{"compound": "BaCoNiP2", "space_group": "I-4m2, #119", "method": "hybrid DFT (HSE06)", "cell volume per atom [Å³ per atom]": 18.1}
{"compound": "ordered MgHf0.5Zr1.5In3", "space_group": "I4mm, #107", "method": "DFT (r2SCAN)", "cell volume per atom [Å³ per atom]": 22.0}